DFT results

Crystal, Case, Method, Remark, Vacuum work function [eV]
HfMoSe4, "2D sheet, fixed VMoSe4 cell", vdW-DF-cx, -, 5.55
BiClHf, 2D sheet, DFT-PBE, -, 3.87
HfMoTe4, "2D sheet, strained +0.8% along both in-plane axes", LAK, "doubtful: the cells may differ in a second way, such as a distortion that only some of them made, so their differences needn't come from the stated change", 5.26
LaBr2, "sheet, +4% biaxial strain in its plane", DFT-PBEsol, -, 3.94